DFT results

Task: estimate the r²SCAN result for ZrIn2 in I4_1/amd, No. 141.
Answer: intraband plasma frequency Ωp 3.5 eV, square root of the mean-square Fermi velocity 0.59 ×10⁶ m/s, total DOS at the Fermi level (both spins) 0.30 per eV per atom, electron-phonon coupling parameter λep 0.23, λtr 0.25 and energy below which phonons contribute 50% of the transport coupling constant λtr 14 meV

Q: What does r²SCAN give for Nb4CuSi in P4/mcc?
A: The plasma frequency along the a axis is 2.7 eV and the c-axis plasma frequency is 4.0 eV.

Task: estimate the PBEsol + SOC result for Ta4CoP in P4/mcc, No. 124.
Answer: plasma frequency along the a axis 1.5 eV and c-axis plasma frequency 1.6 eV

Q: What does PBEsol + SOC give for PtZn3 in I4/mmm, No. 139?
A: The intraband plasma frequency Ωp is 6.3 eV, the square root of the mean-square Fermi velocity is 0.96 ×10⁶ m/s, the total DOS at the Fermi level (both spins) is 0.23 per eV per atom, the electron-phonon coupling parameter λep is 0.35, the λtr is 0.38 and the energy below which phonons contribute 50% of the transport coupling constant λtr is 9.6 meV.

Task: estimate the r²SCAN result for Ti2C in Fd-3m.
Answer: intraband plasma frequency Ωp 2.7 eV, square root of the mean-square Fermi velocity 0.31 ×10⁶ m/s, logarithmic moment ωln of the Eliashberg function 32 meV, coupling-weighted RMS phonon energy 42 meV, electron-phonon coupling constant λ times mean square phonon energy 310 meV² and energy below which phonons contribute 50% of the EPC constant λ 32 meV

Q: What does PBEsol + SOC give for BaIr2In9 in P6/mmm, No. 191?
A: The plasma frequency along the a axis is 2.3 eV and the c-axis plasma frequency is 3.0 eV.

Task: estimate the r²SCAN result for HfTa3C4 in Pm-3m.
Answer: intraband plasma frequency Ωp 7.4 eV, square root of the mean-square Fermi velocity 0.93 ×10⁶ m/s, logarithmic moment ωln of the Eliashberg function 21 meV, coupling-weighted RMS phonon energy 38 meV, electron-phonon coupling constant λ times mean square phonon energy 1200 meV² and energy below which phonons contribute 50% of the EPC constant λ 16 meV

Q: What does PBEsol + SOC give for Hf3B4 in Immm?
A: The intraband plasma frequency Ωp is 4.3 eV, the square root of the mean-square Fermi velocity is 0.49 ×10⁶ m/s, the logarithmic moment ωln of the Eliashberg function is 28 meV, the coupling-weighted RMS phonon energy is 43 meV, the electron-phonon coupling constant λ times mean square phonon energy is 490 meV² and the energy below which phonons contribute 50% of the EPC constant λ is 20 meV.

Task: estimate the r²SCAN result for BaMg4In8 in I4/mmm, No. 139.
Answer: intraband plasma frequency Ωp 5.9 eV, square root of the mean-square Fermi velocity 0.95 ×10⁶ m/s, total DOS at the Fermi level (both spins) 0.38 per eV per atom, electron-phonon coupling parameter λep 0.59, λtr 0.56 and energy below which phonons contribute 50% of the transport coupling constant λtr 7.3 meV

Task: estimate the r²SCAN result for Sc2AsTe in P6_3/mmc, No. 194.
Answer: intraband plasma frequency Ωp 3.3 eV, square root of the mean-square Fermi velocity 0.42 ×10⁶ m/s, total DOS at the Fermi level (both spins) 0.53 per eV per atom, electron-phonon coupling parameter λep 0.21, λtr 0.25 and energy below which phonons contribute 50% of the transport coupling constant λtr 24 meV

Q: What does r²SCAN give for LaNi2Si2 in I4/mmm, No. 139?
A: The intraband plasma frequency Ωp is 4.6 eV, the square root of the mean-square Fermi velocity is 0.48 ×10⁶ m/s, the total DOS at the Fermi level (both spins) is 0.59 per eV per atom, the electron-phonon coupling parameter λep is 0.46, the λtr is 0.49 and the energy below which phonons contribute 50% of the transport coupling constant λtr is 14 meV.

Task: estimate the r²SCAN result for PrSn3 in Pm-3m.
Answer: intraband plasma frequency Ωp 7.3 eV, square root of the mean-square Fermi velocity 1.00 ×10⁶ m/s, total DOS at the Fermi level (both spins) 0.56 per eV per atom, electron-phonon coupling parameter λep 1.29, λtr 1.36 and energy below which phonons contribute 50% of the transport coupling constant λtr 6.2 meV

Task: estimate the PBEsol + SOC result for ScAu4 in I4/m, No. 87.
Answer: intraband plasma frequency Ωp 4.4 eV, square root of the mean-square Fermi velocity 0.67 ×10⁶ m/s, total DOS at the Fermi level (both spins) 0.28 per eV per atom, electron-phonon coupling parameter λep 0.18, λtr 0.18 and energy below which phonons contribute 50% of the transport coupling constant λtr 9.9 meV

Q: What does PBEsol + SOC give for YTe2 in P4/nmm, No. 129?
A: The plasma frequency along the a axis is 5.7 eV and the c-axis plasma frequency is 0.67 eV.

Q: What does r²SCAN give for YbCuAl in P-62m, No. 189?
A: The intraband plasma frequency Ωp is 3.6 eV, the square root of the mean-square Fermi velocity is 0.30 ×10⁶ m/s, the logarithmic moment ωln of the Eliashberg function is 14 meV, the coupling-weighted RMS phonon energy is 18 meV, the electron-phonon coupling constant λ times mean square phonon energy is 83 meV² and the energy below which phonons contribute 50% of the EPC constant λ is 12 meV.

Q: What does r²SCAN give for BaRuIrGe2 in I-4m2?
A: The intraband plasma frequency Ωp is 3.5 eV, the square root of the mean-square Fermi velocity is 0.52 ×10⁶ m/s, the logarithmic moment ωln of the Eliashberg function is 13 meV, the coupling-weighted RMS phonon energy is 18 meV, the electron-phonon coupling constant λ times mean square phonon energy is 83 meV² and the energy below which phonons contribute 50% of the EPC constant λ is 12 meV.

Task: estimate the r²SCAN result for RhCu8 in I4/mmm, No. 139.
Answer: intraband plasma frequency Ωp 5.9 eV, square root of the mean-square Fermi velocity 0.63 ×10⁶ m/s, logarithmic moment ωln of the Eliashberg function 17 meV, coupling-weighted RMS phonon energy 20 meV, electron-phonon coupling constant λ times mean square phonon energy 53 meV² and energy below which phonons contribute 50% of the EPC constant λ 18 meV

Task: estimate the r²SCAN result for Pd6ScO8 in Fm-3m, No. 225.
Answer: intraband plasma frequency Ωp 1.5 eV, square root of the mean-square Fermi velocity 0.15 ×10⁶ m/s, logarithmic moment ωln of the Eliashberg function 14 meV, coupling-weighted RMS phonon energy 29 meV, electron-phonon coupling constant λ times mean square phonon energy 110 meV² and energy below which phonons contribute 50% of the EPC constant λ 13 meV

Task: estimate the PBEsol + SOC result for ZrTe3 in P2_1/m, No. 11.
Answer: intraband plasma frequency Ωp 3.7 eV, square root of the mean-square Fermi velocity 0.72 ×10⁶ m/s, total DOS at the Fermi level (both spins) 0.29 per eV per atom, electron-phonon coupling parameter λep 0.36, λtr 0.48 and energy below which phonons contribute 50% of the transport coupling constant λtr 12 meV

Task: estimate the r²SCAN result for Zr3Al4C6 in R-3m.
Answer: intraband plasma frequency Ωp 2.5 eV, square root of the mean-square Fermi velocity 0.45 ×10⁶ m/s, total DOS at the Fermi level (both spins) 0.15 per eV per atom, electron-phonon coupling parameter λep 0.22, λtr 0.27 and energy below which phonons contribute 50% of the transport coupling constant λtr 52 meV

Task: estimate the PBEsol + SOC result for BaNiSn3 in I4mm, No. 107.
Answer: intraband plasma frequency Ωp 4.0 eV, square root of the mean-square Fermi velocity 0.65 ×10⁶ m/s, logarithmic moment ωln of the Eliashberg function 12 meV, coupling-weighted RMS phonon energy 14 meV, electron-phonon coupling constant λ times mean square phonon energy 51 meV² and energy below which phonons contribute 50% of the EPC constant λ 12 meV

Task: estimate the r²SCAN result for BaIn in Cmcm, No. 63.
Answer: intraband plasma frequency Ωp 2.0 eV, square root of the mean-square Fermi velocity 0.45 ×10⁶ m/s, total DOS at the Fermi level (both spins) 0.27 per eV per atom, electron-phonon coupling parameter λep 0.27, λtr 0.26 and energy below which phonons contribute 50% of the transport coupling constant λtr 8.5 meV

Q: What does PBEsol + SOC give for L12 ZrIr3 in Pm-3m, No. 221?
A: The intraband plasma frequency Ωp is 5.7 eV, the square root of the mean-square Fermi velocity is 0.50 ×10⁶ m/s, the total DOS at the Fermi level (both spins) is 0.76 per eV per atom, the electron-phonon coupling parameter λep is 0.37, the λtr is 0.36 and the energy below which phonons contribute 50% of the transport coupling constant λtr is 17 meV.

Task: estimate the r²SCAN result for L12 NbZn3.
Answer: intraband plasma frequency Ωp 4.6 eV, square root of the mean-square Fermi velocity 0.61 ×10⁶ m/s, logarithmic moment ωln of the Eliashberg function 19 meV, coupling-weighted RMS phonon energy 21 meV, electron-phonon coupling constant λ times mean square phonon energy 82 meV² and energy below which phonons contribute 50% of the EPC constant λ 19 meV